| formula | symmetry | system | functional | remark | ²⁹Si a_iso [MHz] | ²⁹Si anisotropic hyperfine parameter b (with A∥ = a + 2b) [MHz] |
|---|---|---|---|---|---|---|
| 4H-SiC | - | (B_Si–Mg_Si) defect complex, 4H polytype, charge +1, spin 1, on the quasi-cubic site of Si and the quasi-cubic site of Si, about C1 symmetry, nucleus: Si with 4 C at 1.85 to 1.88 Å, 1.85 Å from the atom with the most spin | PBEsol on HSE06 geometries | the isotropic part lacks core polarization | 8.98 | 0.24 |
| diamond cubic Si | - | (Au_Si–Te_Si) defect complex, charge +1, spin 1, about C3v symmetry, nucleus: Si with 4 Si at 2.34 to 2.36 Å, 5.79 Å from the atom with the most spin, mean of 3 alike | DD-PBE0 on HSE06 geometries | the ground state is unsure; the isotropic part lacks core polarization | -5.43 | -1.52 |
| sinoite (Si2N2O) | - | (F_O–P_Si) defect complex, charge -1, spin 1/2, about C1 symmetry, nucleus: Si with 1 O at 1.62 Å, 3 N at 1.71 to 1.74 Å and 1 P at 2.49 Å, 2.49 Å from the atom with the most spin | r²SCAN on HSE06 geometries | this charge is never the stable one; the isotropic part lacks core polarization | 4.20 | -6.89 |
| alpha-quartz SiO2 | P3221 | (Ga_Si–K_i) defect complex, charge +1, spin 1/2, about C1 symmetry, nucleus: Si with 4 O at 1.60 to 1.62 Å, 3.53 Å from the atom with the most spin | PBEsol on HSE06 geometries | HSE06, which gave the structure, may spread the hole too far; the isotropic part lacks core polarization | 9.60 | -0.34 |
| zinc-blende SiGe | F-43m | P on Ge's site next to P on Si's site, an ordered alloy, charge +1, spin 1/2, about C3v symmetry, nucleus: Si with 1 P at 2.30 Å and 3 Ge at 2.40 to 2.42 Å, 4.03 Å from the atom with the most spin, mean of 3 alike | DFT-HSE06 | the isotropic part lacks core polarization | 7.52 | -0.71 |
| β-Si3N4 | - | point defect Nb_Si, charge -1, spin 1, about Cs symmetry, nucleus: Si with 4 N at 1.67 to 1.78 Å, 2.84 Å from the atom with the most spin | DFT-HSE06 | the isotropic part lacks core polarization | -17.4 | -0.42 |
| HfSiO4 | I41/amd | B on Si's site next to Si on Hf's site, charge -2, spin 1/2, about Cs symmetry, nucleus: Si with 3 O at 1.75 to 1.80 Å, part of the defect and with the most spin | PBEsol on HSE06 geometries | the isotropic part lacks core polarization | -2378 | -44.4 |